Simulation summary

Calculations on C2ScSe2Y3 (No. 156) with HSE06 hybrid DFT yield a calculated band gap E_g of 0.41 eV.

Calculations on Ag3Al3MoTi (No. 47) with r2SCAN meta-GGA yield a calculated band gap E_g of 0.00 eV.

Calculations on Cd3S2Se2Te2Zn3 (No. 6) with revPBE0 yield a calculated band gap E_g of 1.99 eV.

With vdW-DF2, we obtain for NaMg2AlSe2S2 (Fmm2) (remark: doubtful: it relaxed to a cell whose proportions differ from the given one's by over 8%) a calculated band gap E_g of 2.50 eV.

With MN15, we obtain for stannic sulfide (SnS2) (No. 227) a calculated band gap E_g of 3.45 eV. In the lab, SnS2 (P-3m1) shows a band gap of 2.28 eV (single crystal, p-type, halogen-free vapor transport, 5% excess sulfur).

With HSE03, we obtain for Fe3In4 (C2/m) a calculated band gap E_g of 0.00 eV.

With r2SCAN meta-GGA, we obtain for an Al2LaY4(11-20) slab (No. 166) (film 8.0 angstroms in thickness) a calculated band gap E_g of 0.00 eV.

Calculations on CaRb2S4Zn2 (No. 12) with N12-SX yield a calculated band gap E_g of 3.54 eV.

Calculations on an AlGaNP(110) slab (No. 26) (film 15.2 angstroms in thickness) with HISS yield a calculated band gap E_g of 2.24 eV.

With HSE06 hybrid DFT, we obtain for K2LiScCl6 (I4/m) a calculated band gap E_g of 5.51 eV.

Calculations on the (010) surface of LiMgCl2Br (P21/m) (9.4 Å film) with HSE06 hybrid DFT yield a calculated band gap E_g of 5.83 eV.

With DFT (PBEsol), we obtain for the (100) face of rubidium monouranate (Rb2UO4) (No. 139) (film 4.3 angstroms in thickness) a calculated band gap E_g of 1.92 eV.

With MGGAC, we obtain for the (110) surface of HfZr3Au2 (P4mm) (6.9 Å film) a calculated band gap E_g of 0.00 eV.

With HSE06 hybrid DFT, we obtain for the (110) surface of CaLa2Pd (Pnma) (9.0 Å film) a calculated band gap E_g of 0.00 eV.

Calculations on NiSTe (No. 156) with MGGAC yield a calculated band gap E_g of 0.00 eV.

With HSE12+SOC, we obtain for a (11-20) film of LaYO2 (about 13 Å thick (on the ordered crystal's own axes), with Lu for the outermost La) a calculated band gap E_g of 0.00 eV.

Calculations on MgAl2B6 (P6/mmm) with r2SCAN meta-GGA yield a calculated band gap E_g of 0.00 eV.

With HSE06 hybrid DFT, we obtain for an Al2Mo(001) slab (No. 63) (film 7.3 angstroms in thickness) a calculated band gap E_g of 0.00 eV. Experiment gives bulk Al2Mo (phase not stated) a band gap of 0 eV (metallic, no gap).

Calculations on the (101) surface of TaCo8 (I4/mmm) (9.6 Å film) with HSEsol yield a calculated band gap E_g of 0.00 eV.

Calculations on C4Fe2LuMn2Sc (No. 5) with HSE06 hybrid DFT yield a calculated band gap E_g of 0.00 eV.

Calculations on a BCuTi(001) slab (No. 63) (film 6.0 angstroms in thickness) with HSE06 hybrid DFT yield a calculated band gap E_g of 0.00 eV.

With r2SCAN meta-GGA, we obtain for a Cd2OSe(100) slab (No. 36) (film 3.7 angstroms in thickness) a calculated band gap E_g of 2.11 eV.

Calculations on galena (PbS) (Fm-3m) with r2SCAN meta-GGA yield a calculated band gap E_g of 0.70 eV. When it is measured, the band gap is 0.41 eV (bulk).

Calculations on a GeNiSc(010) slab (No. 62) (film 6.1 angstroms in thickness) with r2SCAN meta-GGA yield a calculated band gap E_g of 0.00 eV.

Calculations on Al2AsSb (No. 156) with HSE06 hybrid DFT yield a calculated band gap E_g of 1.16 eV.

Calculations on AsMo4P3 (No. 6) with DFT (PBEsol) yield a calculated band gap E_g of 0.00 eV.

Calculations on the (100) surface of Mg6RhAg (I4/mmm) (11.4 Å film) with HSE06 hybrid DFT yield a calculated band gap E_g of 0.00 eV.

With HSE06 hybrid DFT, we obtain for Ca2MoO5 (No. 5) a calculated band gap E_g of 4.55 eV.

With vdW-DF3-opt2, we obtain for a FH2ORb(010) slab (No. 62) (film 4.1 angstroms in thickness) (remark: doubtful: the cells may differ in a second way, such as a distortion that only some of them made, so their differences needn't come from the stated change) a calculated band gap E_g of 4.74 eV.

Calculations on Ti3In (P4/mmm) with HSE06 hybrid DFT yield a calculated band gap E_g of 0.00 eV.

Calculations on an Ag2SnTe3(100) slab (No. 36) (film 6.7 angstroms in thickness) with HISS yield a calculated band gap E_g of 1.75 eV. As measured, bulk Ag2SnTe3 (phase not stated) has a band gap of 0.08 eV (electrical).

With mBEEF, we obtain for an Al2Ga3P5(100) slab (No. 44) (film 7.7 angstroms in thickness) a calculated band gap E_g of 1.83 eV.